perovskite-phase SrTiO3 with Zr occupying 1 of the Ti sites in 4 formula units, (111) film clamped to the lattice of SrRuO3, space group P1, pseudocubic axes a ≤ b ≤ c by LDA (remark: the same calculation in r2SCAN+rVV10 missed its lab check; for one orientation of the dopants; the cell is polar, so this may be a frozen ferroelectric's response; r2SCAN+rVV10 missed a lab check of how strain shifts anatase's soft mode; omits the quantum motion that keeps real SrTiO3 non-polar) -> frequency of the soft mode polarized along a 52 1/cm, soft-mode frequency (E ∥ b) 69 1/cm, soft-mode frequency (E ∥ c) 148 1/cm, proportion of the ionic dielectric response along a arising from the soft phonon 0.41, soft-mode fraction of the ionic dielectric constant along b 0.18, soft-mode dielectric strength normalised to the sum over all polar phonons (E ∥ c) 0.12
polar orthorhombic (Pca21) HfO2 with uncompensated vacancies on 1.56% of the O sites, (111) film at +2% biaxial strain, Hf32O63 cell, uniform polarization reversal with the polar and spacer layers swapping roles by GGA-PBEsol (remark: the same calculation in r2SCAN+rVV10 missed its lab check; another path to the same state is lower; real films switch at far lower fields) -> intrinsic Ec from the steepest slope of the path (forward) 15.4 MV/cm, theoretical intrinsic coercivity from the steepest slope of the polarization-reversal path, backward 13.8 MV/cm
orthorhombic RhNbP [Pnma, no. 62], at the r2SCAN equilibrium geometry, lattice constants ordered b < a < c by PBEsol + Boltzmann transport with a constant relaxation time (remark: the same calculation in r2SCAN missed its lab check on Hall coefficients for a constant mean free path; a component's sign depends on the scattering that is assumed) -> low-field ordinary Hall constant at 295 K for a field applied along the a direction (positive if hole-like) -0.543 ×10⁻¹⁰ m³/C, low-field ordinary Hall constant at 295 K for a field applied along the b direction (positive if hole-like) -4.30 ×10⁻¹⁰ m³/C, RH (ordinary, B → 0, B ∥ c, T = 295 K, negative if electron-like) 0.860 ×10⁻¹⁰ m³/C, directionally averaged low-field Hall coefficient R0 at T = 295 K -1.33 ×10⁻¹⁰ m³/C
reaction Ti(CH3)Cl3(g) + Si2H6(g) → Ti(SiH3)Cl3(g) + SiH3CH3(g) by transition-state theory with Eckart tunneling on PW6B95-D3(BJ)//ωB97X-D3(BJ) (remark: not checked against measurements; a lower saddle may exist) -> log10 of the high-pressure-limit rate constant (cm³ molecule⁻¹ s⁻¹) at 100 °C -33.6, log10 of the high-pressure-limit rate constant (cm³ molecule⁻¹ s⁻¹) at 200 °C -29.8, log10 of the high-pressure-limit rate constant (cm³ molecule⁻¹ s⁻¹) at 300 °C -27.2, log10 of the high-pressure-limit rate constant (cm³ molecule⁻¹ s⁻¹) at 400 °C -25.4
the gas-phase reaction [Be(OMe)2]2 → 2 Be(OMe)2 by a collision-limit estimate on ωB97M-V//PBE0-D3(BJ) (remark: not checked against measurements) -> log10 of the upper limit to the high-pressure-limit rate constant (s⁻¹) at 200 °C -3.6, log10 of the upper limit to the high-pressure-limit rate constant (s⁻¹) at 300 °C 0.8, log10 of the upper limit to the high-pressure-limit rate constant (s⁻¹) at 400 °C 3.8
Ti(NH2)F3* → TiF3* + NH2* on N/Ti-terminated TiN(100) by harmonic transition-state theory on rev-vdW-DF2 (remark: this method missed its lab check on barriers) -> log10(kf/s⁻¹) at 200 °C -6.3, log10(kf/s⁻¹) at 300 °C -2.8, log10(kf/s⁻¹) at 400 °C -0.3, base-10 logarithm of the per-site reverse rate constant in s⁻¹ at 300 °C and unit coverages 11.1
the gas-phase reaction HN(CH3)2 + cyclo[OSiH2OSiH2OSiH2OSiH2] → CH3N(CH3)SiH2OSiH2OSiH2OSiH2OH, second reactant: a molecular model of a siloxane ring of four Si; surface modeled: silica by transition-state theory with Eckart tunneling on ωB97M-V//ωB97X-D3(BJ) (remark: not checked against measurements) -> log10 of the high-pressure-limit rate constant (cm³ molecule⁻¹ s⁻¹) at 100 °C -27.7, log10 of the high-pressure-limit rate constant (cm³ molecule⁻¹ s⁻¹) at 200 °C -25.1, log10 of the high-pressure-limit rate constant (cm³ molecule⁻¹ s⁻¹) at 300 °C -23.3, log10 of the high-pressure-limit rate constant (cm³ molecule⁻¹ s⁻¹) at 400 °C -22.0
O vacancy with added H near the interface of amorphous Al2O3 on β-Ga2O3(-201), within non-crystalline Al2O3, 1.1 Å from interface no. 1 by HSE06 (remark: one site in one model; not checked against measurements) -> binding energy (positive if bound) relative to interstitial H 5.3 Å into the amorphous Al2O3 (Fermi level at the CBM of β-Ga2O3) 0.73 eV